DFT results

r2SCAN meta-GGA predicts that calcium aluminum phosphide (CaAl2P2) (space group P63/mmc) has a bulk modulus B of 73 GPa.

r2SCAN meta-GGA gives sodium yttrium tungsten oxide (NaYW2O8) (space group I-4) a bulk modulus B of 86 GPa.

r2SCAN meta-GGA gives B2Er2Na2O10Se (space group P21/c) a bulk modulus B of 124 GPa.

r2SCAN+rVV10 gives lanthanum zinc nitride (La3ZnN) (space group Pnma) a bulk modulus B of 66 GPa.

r2SCAN+rVV10 predicts that lanthanum scandium silicide (La2ScSi2) (space group P4/mbm) has a bulk modulus B of 72 GPa.

r2SCAN+rVV10 predicts that mercury zinc sulfide (HgZn2S3) (space group Cmc21) has a bulk modulus B of 74 GPa.

r2SCAN+rVV10 predicts that La5SbTe4 (space group R-3m) has a bulk modulus B of 60 GPa.

r2SCAN meta-GGA predicts that Ti4Ni2O (space group Fd-3m) has a bulk modulus B of 170 GPa.

r2SCAN+U predicts that sodium nickel oxide (Na2Ni3O5) (space group P-1) has a bulk modulus B of 139 GPa.

r2SCAN meta-GGA predicts that palladium sulfide (Pd3S2) (space group R32) has a bulk modulus B of 113 GPa.

r2SCAN meta-GGA predicts that Nb2Ru3Cd intermetallic (space group P4/mmm) has a bulk modulus B of 196 GPa.

r2SCAN meta-GGA predicts that Mn4FeGa intermetallic (space group C2/m) has a bulk modulus B of 99 GPa.

r2SCAN+rVV10 predicts that Ga2BiAs (space group I-42d) has a bulk modulus B of 57 GPa.

r2SCAN+rVV10 predicts that Ca2GaGeN (space group P21/m) has a bulk modulus B of 63 GPa.

r2SCAN meta-GGA gives hafnium titanium nitride (HfTi4N4) (space group I4/m) a bulk modulus B of 246 GPa.

r2SCAN meta-GGA gives hafnium aluminum carbide (Hf5Al3C) (space group P63/mcm) a bulk modulus B of 124 GPa.